Simulation summary

| compound | method | result |
|---|---|---|
| AlGaN of 88% aluminum composition grown at 900 °C and Δμ(N) = −1 eV with 10^19.5 silicon atoms per cm³ | VASP (PBEsol, Makov-Payne) | log10 of the free electrons per cm³ 18.17; log10 of the fixed negative charges per cm³ 18.32; supersaturation of the donor 0.367 eV |
| AlGaN of 81% aluminum composition grown at 1050 °C and Δμ(N) = −0.3 eV with 10^19.1 silicon atoms per cm³ | Our DFT code (r²SCAN, Freysoldt) | log10 of the free electrons per cm³ 16.51; supersaturation of the donor 0.362 eV |
| AlGaN of 30% aluminum composition grown at 1150 °C and Δμ(N) = −1 eV with 10^19 silicon atoms per cm³ | Our DFT code (r²SCAN, Freysoldt) | log10 of the free electrons per cm³ 19.00; supersaturation of the donor -0.0612 eV |